r2SCAN gives W substituting for Ta in Ta2CSb2 (R-3m) (1 in 14) a density of states within about 0.4 eV of the Fermi level of 0.419 states/eV per atom.